monoclinic HfO2, Co_Hf, charge +1, spin 1, about C1 symmetry by DD-PBE0 on HSE06 geometries (remark: a lower, rearranged state exists; the ground state is unsure) -> total net spin on cobalt atoms 1.20 electrons, total net spin on hafnium atoms -0.01 electrons, total net spin on oxygen atoms 0.81 electrons
diamond cubic Si (space group Fd-3m), interstitial Co, charge +1, spin 1, about Td symmetry by PBEsol on HSE06 geometries -> total net spin on cobalt atoms 1.30 electrons, total net spin on silicon atoms 0.70 electrons